First-principles data

- Ca2Br3Cl in Pm: DFT (r2SCAN) shortest distance from Cl to its first shell of neighbours 2.764 Å, longest distance from Cl to its first shell of neighbours 2.764 Å
- VNbAs2Cl2 in P2/m: DFT-PBEsol shortest distance from Cl to its first shell of neighbours 2.378 Å, longest distance from Cl to its first shell of neighbours 2.486 Å
- Au4N3Cl3 in C2: DFT-PBEsol shortest distance from Cl to its first shell of neighbours 2.369 Å, longest distance from Cl to its first shell of neighbours 2.509 Å